First-principles data

Within a mean-field microkinetic model on optB88-vdW//rev-vdW-DF2 (worse than guessing on published processes), three-step thermal ALD of Ru on Ru(10-15) (Ru(EtCp)2 → O3 → H2) (doses: 10 Pa for 2 s then 100 Pa for 10 s then 100 Pa for 10 s, with 5 s purges) (remark: this model missed its lab check; every site acts as a step edge in the model; the precursor already loosens a ligand as it lands; the model has no sink for the precursor's carbon, so any that stays limits growth; self-limited growth) is found to have a net growth per cycle of ruthenium at a deposition temperature of 200 °C of 1.5 atoms/nm², a net growth per cycle of ruthenium at a deposition temperature of 300 °C of 1.5 atoms/nm² and a net growth per cycle of ruthenium at a deposition temperature of 400 °C of 1.2 atoms/nm².